Simulation summary

Boltzmann equation in r2SCAN+U+rVV10 gives ZnCo2O4 (space group Fd-3m) (temperature: 300) an average κ_L at room temperature (r2SCAN+U+vdW) of 63.8 W/(m K), a lattice thermal conductivity along the least conductive direction at room temperature (BTE, r2SCAN+U) of 63.81 W/(m K), a κ_lat anisotropy ratio (max/min) at room temperature from BTE calculations using r2SCAN with a Hubbard U correction of 1.00, an average frequency-normalised phonon broadening at room temperature from r2SCAN+U Boltzmann transport calculations of 0.30 % and a proportion of κ_lat due to intermode phonon tunnelling at room temperature (Boltzmann transport, r²SCAN+U) of 1.00 %.